DFT results

Li7Co5O12 (P-1) was studied in r2SCAN+U, where its magnetic moment equals 0.0 μB/atom.
CrK2P2S7 (C2/m) was studied in r2SCAN+rVV10, where its magnetic moment equals 0.0 μB/atom.
Within r2SCAN+rVV10, Fe2Rb3Se4 (Pnma) is found to have a magnetic moment of 0.0 μB/atom.
Within DFT-r2SCAN, IrEu2LiO6 (P21/c) is found to have a magnetic moment of 1.0 μB/atom.
SrMn3P4O14 (P21/c) was studied in r2SCAN+U, where its magnetic moment equals 0.2 μB/atom.
Within DFT-r2SCAN, Ga2Y6O (P21/c) is found to have a magnetic moment of 0.4 μB/atom.
Within r2SCAN+rVV10, Ba2As (Cmc21) is found to have a magnetic moment of 0.0 μB/atom.
U2RbO5F (P4/mmm) was studied in r2SCAN+U, where its magnetic moment equals 0.0 μB/atom.
AmZrF6 (Cmme) was studied in DFT-r2SCAN, where its magnetic moment equals 0.9 μB/atom.
IrO5P (C2/c) was studied in DFT-r2SCAN, where its magnetic moment equals 0.2 μB/atom.
MnS2 (manganese disulfide) (Fd-3m) was studied in DFT-r2SCAN, where its magnetic moment equals 1.0 μB/atom.
Within DFT-r2SCAN, SnVY (P4/nmm) is found to have a magnetic moment of 0.0 μB/atom.
BiCoSc4 (C2/c) was studied in DFT-r2SCAN, where its magnetic moment equals 0.0 μB/atom.
Ti2LiI6 (P-1) was studied in r2SCAN+U+rVV10, where its magnetic moment equals 0.0 μB/atom.
Fe7Mn2 (P-3m1) was studied in DFT-r2SCAN, where its magnetic moment equals 2.9 μB/atom.
Pt2O3F2 (P-1) was studied in DFT-r2SCAN, where its magnetic moment equals 0.0 μB/atom.